Simulation summary

We ran harmonic transition-state theory on RPBE//rev-vdW-DF2 on the reaction SiH4* → SiH3* + H* on Si-terminated tetragonal MoSi2(112) and found that its log10 of the backward rate constant in s⁻¹ (300 °C, per site at unit coverages) is -2.3 and its log10 of the reaction probability per collision from the gas (300 °C) is -8.7. We ran ωB97M-V//ωB97X-D3(BJ) on the gas-phase dissociation Sb(SiMe3)⁻ → Sb⁻ + SiMe3 (remark: not checked against measurements) and found that its dissociation energy at 0 K is 2.82 eV.